Calculated properties

TaNb<sub>2</sub>Ru (#123) by r2SCAN → ρλ figure of merit along the worst transport axis 16.1 ×10⁻¹⁶ Ω m²
TiVCrMn (P4mm) by r2SCAN → ρλ figure of merit along the worst transport axis 15.4 ×10⁻¹⁶ Ω m², spin polarisation of the current -29 %
Nb2PdCu (P4/mmm) by r2SCAN → ρλ figure of merit along the worst transport axis 12.5 ×10⁻¹⁶ Ω m²
Y2RhAl (P21/m) by r2SCAN → ρλ figure of merit along the worst transport axis 25.9 ×10⁻¹⁶ Ω m²
La<sub>2</sub>MgNi<sub>4</sub>Ga<sub>3</sub> (#115) by r2SCAN → ρλ figure of merit along the worst transport axis 24.7 ×10⁻¹⁶ Ω m²
K<sub>2</sub>Cu<sub>2</sub>Te<sub>5</sub> (#63) by r2SCAN+rVV10 → ρλ figure of merit along the worst transport axis 729 ×10⁻¹⁶ Ω m²
Y<sub>5</sub>PtGa<sub>2</sub> (#140) by r2SCAN → ρλ figure of merit along the worst transport axis 44.7 ×10⁻¹⁶ Ω m²
Ca5Mg2Zn2Ga (P4/mbm) by r2SCAN → ρλ figure of merit along the worst transport axis 24.6 ×10⁻¹⁶ Ω m²
Cu<sub>8</sub>Zn<sub>3</sub>Si (#1) by r2SCAN → ρλ figure of merit along the worst transport axis 11.2 ×10⁻¹⁶ Ω m²
V<sub>3</sub>Fe<sub>4</sub> (#148) by r2SCAN → ρλ figure of merit along the worst transport axis 14.0 ×10⁻¹⁶ Ω m², spin polarisation of the current 0.0 %
Ba2Cu7Al12 (P-6) by r2SCAN → ρλ figure of merit along the worst transport axis 30.6 ×10⁻¹⁶ Ω m²
CaLaAgSi3 (Fmmm) by r2SCAN → ρλ figure of merit along the worst transport axis 40.5 ×10⁻¹⁶ Ω m²
CaSn<sub>2</sub>Sb<sub>2</sub> (#166) by r2SCAN+rVV10 → ρλ figure of merit along the worst transport axis 288 ×10⁻¹⁶ Ω m²
Ca<sub>3</sub>Ag<sub>2</sub>Al<sub>9</sub> (#71) by r2SCAN → ρλ figure of merit along the worst transport axis 42.7 ×10⁻¹⁶ Ω m²
Pd3ZnB (Cc) by r2SCAN → ρλ figure of merit along the worst transport axis 25.5 ×10⁻¹⁶ Ω m²
Mn<sub>5</sub>GeB<sub>2</sub> (#140) by r2SCAN → ρλ figure of merit along the worst transport axis 19.4 ×10⁻¹⁶ Ω m², spin polarisation of the current 13 %
Sc<sub>2</sub>Mg<sub>3</sub>Zr<sub>2</sub> (#65) by r2SCAN → ρλ figure of merit along the worst transport axis 31.3 ×10⁻¹⁶ Ω m²
Mn<sub>2</sub>Rh (#63) by r2SCAN → ρλ figure of merit along the worst transport axis 46.9 ×10⁻¹⁶ Ω m²
Ti<sub>4</sub>NiRu (#123) by r2SCAN → ρλ figure of merit along the worst transport axis 19.2 ×10⁻¹⁶ Ω m²
Ca2RhAg (P4/mmm) by r2SCAN → ρλ figure of merit along the worst transport axis 20.4 ×10⁻¹⁶ Ω m²
Rh3Cu4 (I4/mmm) by r2SCAN → ρλ figure of merit along the worst transport axis 22.5 ×10⁻¹⁶ Ω m²
La<sub>2</sub>Zn<sub>17</sub> (#166) by r2SCAN → ρλ figure of merit along the worst transport axis 22.3 ×10⁻¹⁶ Ω m²
Ba2In3Bi4 (Cmce) by r2SCAN+rVV10 → ρλ figure of merit along the worst transport axis 76.0 ×10⁻¹⁶ Ω m²
WRhB (#63) by r2SCAN → ρλ figure of merit along the worst transport axis 15.1 ×10⁻¹⁶ Ω m²
MnAu<sub>6</sub>Ga (#12) by r2SCAN → ρλ figure of merit along the worst transport axis 16.6 ×10⁻¹⁶ Ω m², spin polarisation of the current 36 %
La2Au3Zn5 (Ibam) by r2SCAN → ρλ figure of merit along the worst transport axis 25.4 ×10⁻¹⁶ Ω m²
YPtGa<sub>4</sub> (#2) by r2SCAN → ρλ figure of merit along the worst transport axis 43.8 ×10⁻¹⁶ Ω m²
CaLa<sub>2</sub>Ni<sub>6</sub> (#191) by r2SCAN → ρλ figure of merit along the worst transport axis 28.2 ×10⁻¹⁶ Ω m²
BaPd<sub>6</sub>Ge<sub>4</sub> (#187) by r2SCAN → ρλ figure of merit along the worst transport axis 29.4 ×10⁻¹⁶ Ω m²
Au<sub>2</sub>SbTe (#166) by r2SCAN → ρλ figure of merit along the worst transport axis 9.08 ×10⁻¹⁶ Ω m²
HfPdAu (Cmmm) by r2SCAN → ρλ figure of merit along the worst transport axis 25.3 ×10⁻¹⁶ Ω m²
ScHf<sub>2</sub>Zn (#139) by r2SCAN → ρλ figure of merit along the worst transport axis 41.5 ×10⁻¹⁶ Ω m², spin polarisation of the current -6 %